Simulation summary

CoNiAl (F-43m, #216) / SevenNet-l3i5 (machine-learned potential) / volume per atom 13 Å^3/atom
PbSi3C4 (Amm2), Amm2 order / PET-OMAD-S (machine-learned potential) / volume per atom 12 Å^3/atom
PtAgCu₂ (P4/mmm, #123) / EAM (force field) (remark: doubtful: it relaxed to a cell whose proportions differ from the given one's by over 8%) / volume per atom 14 Å^3/atom
MgCdZn₂O₄ (P4mm, #99) / LDA / volume per atom 10 Å^3/atom
ordered Sn₀.₂₅Ge₀.₅Si₀.₂₅ (Cm, #8), Cm order with 62% unlike pairs / LDA / volume per atom 24 Å^3/atom
ordered W₀.₅Mo₀.₅O₃ (P4/n, #85), -1% uniaxial strain along [100] / PET-OMat-S (machine-learned potential) / volume per atom 14 Å^3/atom
Bi₂GaInS₆ (P-6m2, #187) / SevenNet-0 (machine-learned potential) / volume per atom 25 Å^3/atom
CoCu (P6₃/mmc, #194), +1.6% uniaxial strain along [1-100] / PBEsol / volume per atom 11 Å^3/atom